DFT results

According to r2SCAN meta-GGA, a Ga atom (bonded to 5 O; 3.86 Å from the defect) at an O vacancy holding one H (charge +1; as H on metal; the missing O was bonded to 4 In; nearest metals In at 2.2 Å, In at 2.2 Å, In at 2.4 Å, In at 2.6 Å and In at 3.6 Å) in amorphous In-Ga mixed oxide with a molar In-to-Ga ratio of 2:1 (remark: such values missed their lab check; a learned potential made the glass) has a nuclear quadrupole coupling constant C_Q of ⁷¹Ga of -22.9 MHz and an asymmetry ηQ of the quadrupole coupling tensor of 0.65.